Computed values

crystal; symmetry; system; theory; result
InP; F4̄3m, no. 216; ordered Si-for-In substitution (1 per 8 In sites), modeled as electrically neutral In₇SiP₈ in a F4̄3m cell; r2SCAN; average cell edge a reduced to the host unit cell 5.852 Å
Cu; Fm3̄m, no. 225; ordered Be-for-Cu substitution (1 per 16 Cu sites), Cu₁₅Be cell with Im-3m symmetry, no net charge; PBEsol; average cell edge a reduced to the host unit cell 3.545 Å
Ge; Fd-3m; ordered alloy with As on 1 of 16 Ge sites, neutral Ge15As cell of symmetry F-43m; r2SCAN; average cell edge a reduced to the host unit cell 5.710 Å
Ru; P6₃/mmc, no. 194; ordered Ti-for-Ru substitution (1 per 16 Ru sites), modeled as electrically neutral Ru₁₅Ti in a P6̄m2 cell; r2SCAN; "average cell edge a reduced to the host unit cell 2.707 Å; mean c lattice constant per host cell 4.285 Å"